Simulation summary

compound; symmetry; functional; result
As2BiHf3Ru3; No. 143; MACE-MPA-0 (machine-learned potential); mean atomic volume 17.6 A^3/atom
AlLa2MnO6; No. 123; SCAN; magnetization M 0.40 μB/atom